Computed values

| compound | space group | theory | remark | longitudinal wave speed cL in a polycrystal [km s⁻¹] | transverse acoustic velocity vT in polycrystalline form [km s⁻¹] | Debye temperature from elastic constants [K] |
|---|---|---|---|---|---|---|
| cubic Sr2CdSeO6 | No. 225 | SevenNet-0 (machine-learned potential) | - | 5.413 | 2.666 | 376.8 |
| cubic ZnPo | No. 225 | DFT (r2SCAN) | - | 3.055 | 1.558 | 175.8 |
| cubic ZrSc3N4 | No. 221 | PET-MAD-S 1.6 (machine-learned potential) | - | 9.316 | 5.837 | 848.4 |
| orthorhombic PdAu5Ni4 | No. 65 | DFT (r2SCAN) | - | 3.726 | 1.440 | 199.3 |
| inverse Heusler Mn2CoSi | - | MACE-MPA-0 (machine-learned potential) | - | 6.490 | 3.817 | 569.1 |
| YPtSn | F-43m | MACE-MPA-0 (machine-learned potential) | - | 3.066 | 1.353 | 155.2 |
| MnNi5Al | P4/mmm | DFT (PBEsol) | not the ground state | 5.807 | 2.940 | 431.5 |
| cubic LaAu | No. 221 | DFT (PBEsol) | - | 3.019 | 1.279 | 146.1 |
| orthorhombic In4AlP3Sb2 | No. 44 | DFT (r2SCAN) | - | 4.539 | 2.497 | 272.6 |
| cubic TaW2Ru | No. 225 | PET-MAD-S 1.6 (machine-learned potential) | - | 4.656 | 2.361 | 314.6 |
| Cr2CdC | R3m | DFT (r2SCAN) | - | 5.304 | 2.946 | 416.7 |
| cubic SrPbGe2O6 | No. 225 | WC | - | 6.630 | 3.934 | 579.0 |